Crystal; Symmetry; Functional; Resistivity times mean free path along worst axis [×10⁻¹⁶ Ω m²]
orthorhombic La3Ag3Ga8; Immm, No. 71; DFT-r2SCAN; 54.5